Calculated properties

HSE06 (partly with r2SCAN force constants) + T-matrix and Boltzmann transport predicts that Hf substituting for B in cubic BAs (F$\bar{4}$3m, no. 216) (1×10²⁰ cm⁻³ defects in the +1 charge state, Hf displaced from the lattice site on relaxation, without phonon–carrier scattering) (remark: the same calculation in r2SCAN missed its lab check on dopants that give free carriers; from a small supercell, whose images affect the defect strongly) has a reduction in lattice thermal conductivity at room temperature of 95 % and a Δ(1/κ) at room temperature of 11 m K/kW. CCSD(T)//ωB97X-D3(BJ) predicts that dissociative electron attachment to gas-phase Cd(OH)$_{2}$ producing Cd(OH)⁻ and OH (remark: not checked against measurements) has a thermochemical threshold E$_{th}$(0 K) of 1.72 eV. rev-vdW-DF2 gives an adlayer of dmbd on Al-terminated RuAl(100) (1.07 nm² cell, dmbd: 2,3-dimethylbutadiene) (remark: a forced packing, past saturation) a φ (coverage 3.7 nm⁻²) of 3.99 eV, a mean Bader partial charge summed over each adsorbate, at 3.7 adsorbates per square nanometer of -1.26 e, a φ (coverage 4.7 nm⁻²) of 3.86 eV and a mean Bader partial charge summed over each adsorbate, at 4.7 adsorbates per square nanometer of -1.21 e. B3LYP-D4/C-PCM predicts that the H$_{2}$SO$_{4}$-assisted Si-O hydrolysis step in aqueous etching of SiO$_{2}$ (modeled by the Si(OH)$_{2}$F-OSi(OH)$_{3}$ cluster) (with 3 extra water molecules treated explicitly, 1 mol L⁻¹ preassembled etchant, via an associative pathway) (remark: this method missed its lab check) has a Gibbs energy change at 25 °C on going from the structure at the foot of the ωB97M-V barrier to the one at its top of 53.4 kJ mol⁻¹. r2SCAN+rVV10 gives a free-standing α-PbO$_{2}$-type (Pbcn) SnO$_{2}$(100) slab with 6 cation layers (Miller indices referred to a 4.7 × 5.7 × 5.2 Å cell, clean surface) (remark: not checked against measurements) a mean cation–O bond length for 2-coordinate O at the surface of 1.98 Å, a mean net Bader charge of surface O coordinated to 2 metal atoms of -1.15 e, a mean cation–O bond length for 3-coordinate O at the surface of 2.06 Å and a mean net Bader charge of surface O coordinated to 3 metal atoms of -1.29 e. scalar-relativistic ωB97M-V predicts that an isolated pair of neutral Ga and Ge atoms (lowest electronic state found, relative to the separate atoms) (remark: not checked against measurements) has a V(r = 2 Å) of -0.804 eV and a V(r = 2.2 Å) of -1.795 eV. HSE06 predicts that tetragonal YC$_{2}$ (I4/mmm, no. 139) (geometry optimized at the r²SCAN level) has a resistivity–mean free path product for transport along a, constant-λ approximation of 12.7 ×10⁻¹⁶ Ω m², a (ρ₀λ)_c, constant mean free path of 8.16 ×10⁻¹⁶ Ω m² and a product of bulk resistivity and electron mean free path ρ$_{0λ}$ (constant λ, conductivity averaged over directions) of 10.7 ×10⁻¹⁶ Ω m². HSE06 on r2SCAN geometries predicts that an O atom (bonded to 2 In and 2 Zn at 1.95 to 2.44 Å) in a-In–Ga–Zn–O with cation ratio In:Ga:Zn = 3:1:2 (quenched sample no. 3, free of defects) (remark: such values missed their lab check; a learned potential made the glass) has an oxygen-17 quadrupolar coupling C_Q of 2.97 MHz.